crystal	symmetry	case	method	result
Cu5InTe4	#1	-	r²SCAN+rVV10	enthalpy of formation -0.15 eV per atom
Cd2Os2O7	Fd-3m	-	r²SCAN	V/N 12.1 Å3/atom
FePd3Al4	#229	-	r²SCAN	net magnetic moment μ 0.22 Bohr magnetons per atom
NaCr3Se5	#63	(112) surface	r²SCAN	workfunction 5.17 eV
ZrNb2N2	#194	-	GGA-PBEsol	incompressibility 263 GPa
ThMn3Al2	#191	-	r²SCAN	enthalpy of formation -0.25 eV per atom
MoMnRu6	P-6m2	-	r²SCAN	V/N 13.7 Å3/atom
ZnRuF7	#15	-	r²SCAN+rVV10	V/N 13.3 Å3/atom